Ba₂MgS₃ (space group Immm)
functional: DFT-r2SCAN
remark: doubtful
directionally averaged hole effective mass (harmonic mean): 0.713 m0

Zr2TiAu (space group P4/mmm), +1.6% biaxial strain in the (100) plane, other dimensions held
functional: r²SCAN-L
density of states within about 0.2 eV of the Fermi energy: 0.948 states/eV per atom
mean Fermi velocity ⟨v_F⟩: 2.355 10⁵ m/s
strain energy per atom: 7.198 meV/atom
direction-averaged in-plane stress σ_ip (positive for tension): 4.005 GPa

HgSbO₂I (space group P2₁/m)
functional: DFT-PBEsol
crystal density: 7.026 g/cm^3
nearest-neighbor distance averaged over all atoms: 2.166 Å
length of lattice vector a: 7.345 Å
lattice constant b: 4.172 Å
c-axis lattice parameter: 7.429 Å
lattice angle β of the conventional cell: 92.20 deg

SrRh₃Ga₂ (space group P6/mmm)
functional: DFT-PBEsol
remark: without LO-TO splitting
highest Γ-point phonon frequency: 281 cm⁻¹

Zr₂NiAl (space group Pmm2)
functional: DFT-PBEsol
transverse wave speed c_T in a polycrystalline solid: 2.070 km s⁻¹
Debye temperature (elastic): 268.0 K

KYO₂ (space group P6₃/mmc)
functional: DFT-PBEsol
total (electronic + ionic) dielectric constant: 14

HfMnRuRh (space group F4̄3m)
functional: DFT-PBEsol
density of states within about 0.2 eV of the Fermi energy: 0.692 states/eV per atom
mean Fermi velocity ⟨v_F⟩: 2.392 10⁵ m/s
spin polarization near E_F: 70.03 %
G_Hill: 81.03 GPa
Hill-averaged Young's modulus: 214.5 GPa
single-crystal elastic constant C11: 287.5 GPa

ZrTiVO (space group Immm)
functional: rMS-RPBEl
computed band-gap energy: 0.0 eV

Ta₂Mo₃IrAl₂ (space group P4mm)
functional: DFT-PBEsol
bulk modulus B_0: 223 GPa

Ba₂Cu₃P (space group Pmm2)
functional: MS0
density of states within about 0.2 eV of the Fermi energy: 0.410 states/eV per atom

Nb₄C₂SeSTe₂ (space group Cm), under biaxial strain of +0.5% in the (100) plane
functional: r²SCAN+D3(BJ)
density of states within about 0.2 eV of the Fermi energy: 0.168 states/eV per atom
strain energy per atom: 0.771 meV/atom
direction-averaged in-plane stress σ_ip (positive for tension): 1.400 GPa

Li2HfN2 (space group P-3m1)
functional: DFT-HSE06
computed E_g^dir: 3.917 eV

Sr₂CaSbBr₃ (space group P4/mmm)
functional: DFT-r2SCAN
electron effective mass m*: 0.42 m0

Th3P4-type Ti₃N₄
functional: DFT-r2SCAN
electron effective mass m*: 0.44 m0

Zn3HgSSeTe2 (space group Cm)
functional: MS2
remark: doubtful: it includes the strain energy of another functional's geometry
Hg₄SSeTe₂–Zn₄SSeTe₂ mixing energy (I4̄2m endmembers as reference): 4.785 meV/atom

Mg₃ZnO₄ (space group P6̄m2)
functional: SevenNet-l3i5 (machine-learned potential)
cell volume per atom: 11 Å³ per atom

Zr₂AuAg (space group I4/mmm)
functional: DFT-HSE06
cell volume per atom: 20 Å³ per atom

Y₂HfTiN₂O₄ (space group C2)
functional: MACE-MPA-0 (machine-learned potential)
bulk modulus B_0: 184 GPa

Sb₆S₃Se₂Te₄ (space group Cm), at a pressure of 1.5 GPa
functional: r²SCAN+D3(BJ)
cell volume per atom: 28 Å³ per atom

coesite (SiO₂), +1% (010) biaxial strain, out-of-plane dimension fixed
functional: B3LYP
computed band-gap energy: 7.9 eV
experimental value: unstrained SiO2 (hexagonal, P3121): band gap 8.9 eV (direct)

CeFeCoP₂ (space group I4̄m2)
functional: MACE-MPA-0 (machine-learned potential)
remark: doubtful: the cell and its end members may not have kept one structure
CeFe₂P₂–CeCo₂P₂ mixing energy (I4/mmm endmembers as reference): 0.647 meV/atom

Ni₂Ga₂Ge (space group P3̄m1)
functional: DFT-PBEsol
remark: without LO-TO splitting
highest Γ-point phonon frequency: 262 cm⁻¹

LiFeF₆ (space group R3̄), lattice fixed to that of LiOsF₆
functional: DD-PBE0
max. atomic spin moment m_s: 2.830 μB

MgCd₂ZnO₄ (space group P3m1)
functional: DFT-PBEsol
bulk modulus B_0: 112 GPa

Zr3Bi2 (space group R-3m)
functional: r²SCAN+rVV10
E_f: -0.4 eV/atom

Ca₂BiSb₂ (space group Immm), under biaxial strain of +1.2% in the (100) plane
functional: DFT-r2SCAN
frequency of the lowest Γ-point optical mode (negative values denote imaginary frequencies): 57.59 cm⁻¹

NaAgHgSiSeTe₃ (space group P1)
functional: DFT-PBEsol
length of lattice vector a: 5.937 Å
lattice constant b: 6.111 Å
c-axis lattice parameter: 7.357 Å
crystal density: 5.832 g/cm^3
nearest-neighbor distance averaged over all atoms: 2.541 Å

Sr2KTl3O4 (space group Cm)
functional: rVV10
E_f: -1.8 eV/atom

IrSn₂ (space group I4/mcm)
functional: DFT-HSE06
density of states within about 0.2 eV of the Fermi energy: 0.232 states/eV per atom
relative total energy (Fm3̄m phase taken as zero): 73.19 meV/atom

SnPbSi2O8 (space group Cmm2)
functional: DFT (LDA)
computed band-gap energy: 0.5 eV

Pt₄Pb (space group I4/m)
functional: DFT-PBEsol
single-crystal elastic constant C33: 233.2 GPa
single-crystal elastic constant C44: 8.79 GPa
ν (Hill average): 0.466
polycrystalline longitudinal sound velocity: 3.394 km s⁻¹
transverse wave speed c_T in a polycrystalline solid: 0.851 km s⁻¹
Debye temperature (elastic): 113.6 K

Si₃GeO₈ (space group Cc)
functional: DFT-PBEsol
highest Γ-point phonon frequency of the simulation cell: 1157 cm⁻¹
SiO₂–GeO₂ mixing energy (C2/c endmembers as reference): 7.497 meV/atom